Calculated properties

As measured, unstrained MnTe (NiAs type, P63/mmc) has a band gap of 1.3 eV (bulk crystal). We ran optB88-vdW+U on MnTe in Cmc21 (+1.6% strain applied along the [100] axis) and found that its computed electronic band gap is 2.26 eV. We ran HSE06 on SrMgAg5 in I-4m2 and found that its second-order elastic constant C33 is 103.6 GPa, its second-order elastic constant C44 is 17.79 GPa, its Hill-averaged Poisson ratio is 0.347, its polycrystalline P-wave velocity is 3.368 km/s, its polycrystalline transverse sound velocity is 1.632 km/s and its Debye temperature ΘD from the average sound velocity is 196.9 K. We ran r²SCAN+SOC on Cu2Sn2AsBiSb2 in C2 and found that its near-Fermi-level density of states (DOS, window half-width ≈ 0.2 eV) is 0.146 states/eV per atom. When Cu6ZnGe in P-6m2 is calculated with r²SCAN, the room-temperature resistivity is 7.1 μΩ cm.